Calculated properties

The reaction WCl5 → WCl5* (in which the surface's Si-N bond parts) on a-Si3N4 surface bearing 4.3 NH2 groups and 4.3 NH groups per nm² (1.16 nm² cell) was studied in rev-vdW-DF2//r²SCAN+rVV10 (remark: r2SCAN+rVV10 missed its lab check on barriers; its edge-sharing tetrahedra may be unusually reactive; one patch of a glass that a learned potential made; the slab has a lower form), where its TS energy relative to separated reactants equals -0.96 eV.
The reaction HfCp(NMe2)3 → Hf(C5H5)(NMe2)2* + NMe2* (HfCp(NMe2)3 = (cyclopentadienyl)tris(dimethylamido)hafnium) at a full inhibitor layer of ethanethiol (bound by EtSH → C2H5S* + ½ H2; 6.3 per nm²) on bare ruthenium(0001) (1.57 nm² cell) was studied in rev-vdW-DF2//r²SCAN+rVV10 (remark: not checked against measurements; from a constrained structure, not a true saddle), where its TS energy relative to separated reactants equals 5.55 eV, its activation barrier from the adsorbed state equals 6.09 eV and its shift of the transition-state energy by the inhibitor, inhibited less uninhibited surface, each at its best site equals 7.33 eV.
The reaction O-H* + Mo(NtBu)2(NMe2)2 → O-Mo(NtBu)2(NMe2)* + HNMe2 (Mo(NtBu)2(NMe2)2 = bis(tert-butylimido)bis(dimethylamido)molybdenum) at a full inhibitor layer of (dimethylamino)trimethylsilane (bound by SiMe3(NMe2) + H* → SiC3H9* + C2H7N; 2.8 per nm²) on amorphous SiO2 with 4.1 OH per nm² (1.45 nm² cell) was studied in optB88-vdW//r²SCAN+rVV10 (remark: not checked against measurements; one patch of a glass that a learned potential made; the slab has a lower form), where its TS energy relative to separated reactants equals 1.11 eV, its activation barrier from the adsorbed state equals 2.12 eV, its E(adsorbed products) − E(separated reactants) equals 1.11 eV and its ΔE, separated reactants → separated products equals 0.75 eV.
Within ωB97M-V//r²SCAN+rVV10, the reaction O-H* + Ta(NMe2)5 → O-Ta(NMe2)4* + HNMe2 (Ta(NMe2)5 = pentakis(dimethylamido)tantalum) on amorphous Al2O3 with 7.2×10¹⁴ OH/cm² (1.11 nm² cell) (remark: r2SCAN+rVV10 missed its lab check on barriers; one patch of a glass that a learned potential made; other bonds change too; the slab has a lower form) is found to have a TS energy relative to separated reactants of -1.29 eV.
Within rev-vdW-DF2//r²SCAN+rVV10, the reaction MoOF4 → MoOF3* + F* at a full inhibitor layer of acetic acid (bound by AcOH → C2H3O2* + ½ H2; 5.6 per nm²), less one molecule per cell, on clean TiN (100) facet (1.78 nm² cell) (remark: not checked against measurements) is found to have a TS energy relative to separated reactants of -2.10 eV, an activation barrier from the adsorbed state of 0.68 eV, a shift of the transition-state energy by the inhibitor, inhibited less uninhibited surface, each at its best site of 1.15 eV and an E(adsorbed products) − E(separated reactants) of -2.16 eV.
Within rev-vdW-DF2//r²SCAN+rVV10, the reaction MoOCl4 → MoOCl3* + Cl* on model native oxide of Cu: Cu2O(100), bridging OH coverage 5.6 per nm² (1.43 nm² cell) (remark: r2SCAN+rVV10 missed its lab check on barriers; a spin crossing wasn't calculated) is found to have a TS energy relative to separated reactants of -1.54 eV.
The reaction MoCl5 → MoCl4* + Cl* at a full inhibitor layer of (dimethylamino)trimethylsilane (bound by SiMe3(NMe2) + H* → SiC3H9* + C2H7N; 3.9 per nm²), less one molecule per cell, on amorphous Ta2O5 with 4.7×10¹⁴ OH/cm² (1.27 nm² cell) was studied in r²SCAN+rVV10 (remark: not checked against measurements; a higher saddle may lie on the way; an unconfirmed saddle; one patch of a glass that a learned potential made; the slab has a lower form), where its TS energy relative to separated reactants equals 0.10 eV and its activation barrier from the adsorbed state equals 0.62 eV.
Within rev-vdW-DF2//r²SCAN+rVV10, the reaction MoO2Cl2 → MoOCl2* + O* at a full inhibitor layer of 3-hexyne (bound by hexyne → C6H9* + ½ H2; 3.3 per nm²) on bare molybdenum(110) (1.54 nm² cell) (remark: not checked against measurements; from a constrained structure, not a true saddle; the top may be a constrained point on the way into the layer) is found to have a TS energy relative to separated reactants of 0.50 eV and a shift of the transition-state energy by the inhibitor, inhibited less uninhibited surface, each at its best site of 5.14 eV.
Within r²SCAN+rVV10, the reaction Si-N + H2 → Si-H + H-N of one molecule with one Si-N bond in amorphous SiOCN with 11% H (modelled as Si40O40N18C10H14) (at one 1.71 Å bond picked as typical, with the attacked Si bonded to 1 O and 3 N, and the leaving N to 3 Si at angles of 117° and 135° to the bond) (remark: barely checked against measurements; the glass is a bond-switching model; probably about 0.2 eV too low, to judge by coupled cluster on molecules; the attacked bond doesn't fully break; a higher saddle may lie on the way) is found to have a transition-state energy relative to the gas-phase molecule and pristine glass of 2.72 eV and an E_act with respect to the molecule's most favorable state next to the bond of 1.23 eV.
The reaction MoCl5 → MoCl4* + Cl* at a full inhibitor layer of butyltrihydroxysilane (bound by Si(nBu)(OH)3 → SiC4H11O3* + ½ H2; 5.4 per nm²) on bare tungsten(110) (1.48 nm² cell) was studied in rev-vdW-DF2//r²SCAN+rVV10 (remark: not checked against measurements; from a constrained structure, not a true saddle; the inhibitors move aside, over an unknown barrier), where its TS energy relative to separated reactants equals 4.17 eV and its shift of the transition-state energy by the inhibitor, inhibited less uninhibited surface, each at its best site equals 10.31 eV.
The reaction [CH3O3S]* + HfCp(NMe2)3 → NMe2* + [CH3O3S]Hf(C5H5)(NMe2)2* (HfCp(NMe2)3 = (cyclopentadienyl)tris(dimethylamido)hafnium) at a full inhibitor layer of methanesulfonic acid (bound by MeSO3H + OH* → CH3SO3* + H2O; 4.2 per nm²) on amorphous HfO2 with 6.7×10¹⁴ OH/cm² (1.19 nm² cell) was studied in HSE06-D3(BJ)//r²SCAN+rVV10 (remark: not checked against measurements; from a constrained structure, not a true saddle; one patch of a glass that a learned potential made), where its TS energy relative to separated reactants equals 1.12 eV and its activation barrier from the adsorbed state equals 1.99 eV.